Rh(acac)(CO)2 adsorbed on Si-terminated MnP-type RhSi(011) (axes b < a < c), acac: acetylacetonate / rev-vdW-DF2 / shortest bond from adsorbate Rh to surface Si: 2.35 Å / shortest bond from adsorbate Rh to surface Rh: 2.71 Å / shortest bond from adsorbate O to surface Si: 1.71 Å / shortest bond from adsorbate C to surface Rh: 2.03 Å / longest C-C bond length within the adsorbate: 1.50 Å / Rh-O bond length within the adsorbate: 2.25 Å